- cubic mercuric fluoride: HSE06 theoretical least direct gap 2.90 eV
- Bi₂(CO₃)F₄ (Ama2, #40): HSE06 theoretical least direct gap 5.62 eV